{"formula": "monoclinic La3CuO5", "sg": "#11", "xc": "r²SCAN", "crystal density [g/cm3]": 6.13, "energy above the lowest-energy combination of other phases [meV atom⁻¹]": 37}
{"formula": "DyYbHf", "sg": "Pmmn", "xc": "r²SCAN", "crystal density [g/cm3]": 9.93, "density of states at the Fermi energy [per eV per atom]": 1.13}
{"formula": "monoclinic NiTi2NbN5", "sg": "#8", "xc": "r²SCAN", "crystal density [g/cm3]": 5.42, "cohesive energy of the solid [eV per atom]": 6.02}
{"formula": "rhombohedral HfTiMn3Si", "sg": "#160", "xc": "r²SCAN", "crystal density [g/cm3]": 8.08, "energy above the lowest-energy combination of other phases [meV atom⁻¹]": 46, "cohesive energy of the solid [eV per atom]": 4.62, "density of states at the Fermi energy [per eV per atom]": 0.63}
{"formula": "trigonal Zr2Nb3Fe7", "sg": "#164", "xc": "r²SCAN", "crystal density [g/cm3]": 7.94, "cohesive energy of the solid [eV per atom]": 5.31, "density of states at the Fermi energy [per eV per atom]": 0.654}
{"formula": "monoclinic Mn(O2)(OH)2·4H2O", "sg": "#15", "xc": "r2SCAN+U+rVV10", "crystal density [g/cm3]": 2.06, "energy above the lowest-energy combination of other phases [meV atom⁻¹]": 84}
{"formula": "trigonal LaFeAlGe2", "sg": "#156", "xc": "r²SCAN", "crystal density [g/cm3]": 5.61, "energy above the lowest-energy combination of other phases [meV atom⁻¹]": 159, "cohesive energy of the solid [eV per atom]": 4.39, "density of states at the Fermi energy [per eV per atom]": 0.34}
{"formula": "Bi2AlO5", "sg": "Pmc21", "case": "no spin", "xc": "r2SCAN+U+rVV10", "crystal density [g/cm3]": 8.20}
{"formula": "Zn", "sg": "I4/mmm", "xc": "r2SCAN+rVV10", "crystal density [g/cm3]": 7.52, "cohesive energy of the solid [eV per atom]": 1.65, "density of states at the Fermi energy [per eV per atom]": 0.238, "lab value": "Zn (hcp, P63/mmc): density = 7133 kg/m³ (298 K), cohesive energy = 1.35 eV per atom"}
{"formula": "tetragonal FeCr2O4", "xc": "r2SCAN+U", "crystal density [g/cm3]": 5.02, "energy above the lowest-energy combination of other phases [meV atom⁻¹]": -49, "lab value": "FeCr2O4 (Fd-3m): density = 5.09 g/cm³ (293 K)"}
{"formula": "orthorhombic BaCo2O4", "sg": "#36", "xc": "r²SCAN", "crystal density [g/cm3]": 5.05, "energy above the lowest-energy combination of other phases [meV atom⁻¹]": 59, "cohesive energy of the solid [eV per atom]": 5.04}
{"formula": "orthorhombic Ga4O5", "sg": "#62", "xc": "r²SCAN", "crystal density [g/cm3]": 4.67, "energy above the lowest-energy combination of other phases [meV atom⁻¹]": 57, "cohesive energy of the solid [eV per atom]": 4.73}
{"formula": "monoclinic Hf3P2S3", "sg": "#12", "xc": "r2SCAN+rVV10", "crystal density [g/cm3]": 7.19, "energy above the lowest-energy combination of other phases [meV atom⁻¹]": 189, "cohesive energy of the solid [eV per atom]": 5.95, "density of states at the Fermi energy [per eV per atom]": 0.28}
{"formula": "trigonal Na2SiH6", "sg": "#164", "xc": "r²SCAN", "crystal density [g/cm3]": 1.57, "energy above the lowest-energy combination of other phases [meV atom⁻¹]": -4, "cohesive energy of the solid [eV per atom]": 2.45}
{"formula": "orthorhombic SrCoO2", "sg": "#29", "xc": "r²SCAN", "crystal density [g/cm3]": 5.10, "energy above the lowest-energy combination of other phases [meV atom⁻¹]": 80, "cohesive energy of the solid [eV per atom]": 5.07}
{"formula": "tetragonal ScNbO4", "sg": "#109", "xc": "r²SCAN", "crystal density [g/cm3]": 4.70, "energy above the lowest-energy combination of other phases [meV atom⁻¹]": 38, "cohesive energy of the solid [eV per atom]": 6.96}
{"formula": "orthorhombic Ni3Pd5Te", "sg": "#38", "xc": "r²SCAN", "crystal density [g/cm3]": 10.18, "energy above the lowest-energy combination of other phases [meV atom⁻¹]": 84, "cohesive energy of the solid [eV per atom]": 4.14, "density of states at the Fermi energy [per eV per atom]": 0.61}
{"formula": "YIF8", "sg": "P-1", "xc": "r2SCAN+rVV10", "crystal density [g/cm3]": 4.35, "energy above the lowest-energy combination of other phases [meV atom⁻¹]": 29, "cohesive energy of the solid [eV per atom]": 4.11}
{"formula": "triclinic K2NiC25N(PF6)F4", "sg": "#1", "xc": "r2SCAN+rVV10", "crystal density [g/cm3]": 2.19, "energy above the lowest-energy combination of other phases [meV atom⁻¹]": 91, "cohesive energy of the solid [eV per atom]": 6.34}
{"formula": "triclinic Tl4Ag2Hg5Te8", "sg": "#2", "xc": "r2SCAN+rVV10", "crystal density [g/cm3]": 8.65, "energy above the lowest-energy combination of other phases [meV atom⁻¹]": 24, "cohesive energy of the solid [eV per atom]": 2.28}
{"formula": "rock-salt MnO", "xc": "r2SCAN+U", "crystal density [g/cm3]": 5.38, "lab value": "density = 5.37 g/cm³ (cubic, 298 K)"}
{"formula": "Na3SiB3O8", "sg": "P-4", "xc": "r²SCAN", "crystal density [g/cm3]": 2.99, "energy above the lowest-energy combination of other phases [meV atom⁻¹]": 87, "cohesive energy of the solid [eV per atom]": 5.76}
{"formula": "monoclinic TbTiTaN4", "sg": "#14", "xc": "r²SCAN", "crystal density [g/cm3]": 9.11, "energy above the lowest-energy combination of other phases [meV atom⁻¹]": 6}
{"formula": "monoclinic FeScSe3", "sg": "#11", "xc": "r2SCAN+rVV10", "crystal density [g/cm3]": 4.69, "energy above the lowest-energy combination of other phases [meV atom⁻¹]": 65, "cohesive energy of the solid [eV per atom]": 4.56}